Simulation summary

BaCa2I6 (space group P-31m) | hybrid DFT (HSE06) | computed band gap: 4.85 eV
Sr2LaBiO6 (space group P21/c) | hybrid DFT (HSE06) | computed band gap: 3.47 eV